Simulation summary

alpha-Al$_2$O$_3$, N interstitial defect (N$_{\mathrm{i}}$), spin magnetic moments of 1 and 2 μB in charge states +2 and +1, respectively / DFT (r2SCAN) (remark: the same atoms are lower as another defect) / generalized coordinate change ΔQ, charge states +2/+1 3.56 amu^½ Å / maximum ionic displacement between the +2 and +1 charge states 0.57 angstrom
4H-SiC (space group P6$_3$mc), Cl–C complex (Cl$_{\mathrm{C}}$–C$_{\mathrm{i}}$), at a hexagonal (h) C lattice site, total spin moment 0 μB in the +1 charge state and 1 μB in the 0 charge state, a metastable rather than ground state in the +1 charge state / DFT (r2SCAN) (remark: it has rearranged away from the named sites) / generalized coordinate change ΔQ, charge states +1/0 1.00 amu^½ Å / maximum ionic displacement between the +1 and 0 charge states 0.13 angstrom
wurtzite ZnO (space group P63mc), Ga on Zn's site next to a vacancy of Zn, net spin 2 μB at charge +1 and 1 μB at charge 0 / DD-r2SCAN / generalized coordinate change ΔQ, charge states +1/0 2.69 amu^½ Å / maximum ionic displacement between the +1 and 0 charge states 0.18 angstrom
beta-Ga$_2$O$_3$ (space group C2/m), S–vacancy complex (S$_{\mathrm{O}}$–V$_{\mathrm{Ga}}$), on the 4-fold O-coordinated Ga site (mean Ga–O 1.84 Å) and the 4-fold Ga-coordinated O site (mean O–Ga 2.01 Å), magnetic moment 1 μB in the +2 charge state and 0 μB in the +1 state, metastable configuration for charges +2 and +1 / hybrid DFT (HSE06) (remark: it has rearranged away from the named sites; one charge is never the lowest (negative U); the same atoms are lower as another defect) / generalized coordinate change ΔQ, charge states +2/+1 2.73 amu^½ Å / maximum ionic displacement between the +2 and +1 charge states 0.17 angstrom